First-principles data

Task: estimate the r2SCAN+rVV10 result for CdI2-type cobalt dioxide (remark: the magnetic order is undecided).
Answer: total magnetic moment per atom 0.0 μB/atom

Q: What does r2SCAN+rVV10 give for PuOF2 (P63/mmc)?
A: The volume per atom is 12 Å^3/atom.

Q: What does PBE give for Al4SiC4 (P63mc)?
A: The G is 123 GPa and the Young's modulus is 297 GPa.

Q: What does GW (G0W0 from r2SCAN) give for NaAs (P212121) (start: r²SCAN)?
A: The calculated bandgap is 1.4 eV.